First-principles data

WC run on Sc (Fm-3m, no. 225) (remark: doubtful: it includes the strain energy of another functional's geometry) finished: ΔE vs. HCP = 46.62 meV atom⁻¹
GFN1-xTB (tight binding) run on Cu (Fm-3m, no. 225) finished: ΔE vs. HCP = -0.81 meV atom⁻¹